compound; space group; system; functional; remark; ΔE_sub [eV]
TaSi2C3; Cm; W substituting for Ta (site 2 of 2), 1 in 6; LDA; doubtful: it includes the strain energy of another functional's geometry; 0.96
tin sulfide (SnS); P2₁/m; substitutional P on the S site (P_S), on 1 of 16 sublattice sites; rVV10; -; 1.90
gamma-Nb₅Si₃; -; substitutional Sb on the Nb site (Sb_Nb) (8-fold site), on 1 of 20 sublattice sites; r2SCAN; -; 3.78
titanium silicide (TiSi₂); P3₂12; substitutional Ir on the Ti site (Ir_Ti), on 1 of 9 sublattice sites; r2SCAN+SOC; doubtful: it includes the strain energy of another functional's geometry; 0.41
barium lanthanum niobium oxide (Ba₂LaNbO₆); C2/m; substitutional Te on the Nb site (Te_Nb), on 1 of 4 sublattice sites; r2SCAN; -; 7.26
intermetallic Ru₅PdGa₆; C2/m; substitutional Cd on the Ga site (Cd_Ga) (next to 6 Ga, 1 Pd and 7 Ru), on 1 of 12 sublattice sites; r2SCAN; -; 1.74
gallium aluminum nitride (Ga₂AlN₃); P31m; substitutional Si on the Ga site (Si_Ga) (site 1 of 2), on 1 of 12 sublattice sites; PET-OMat-S (machine-learned potential); -; -1.01
iridium nitride (IrN₂); P2₁/c; substitutional Cr on the Ir site (Cr_Ir), on 1 of 16 sublattice sites; r2SCAN; -; -1.47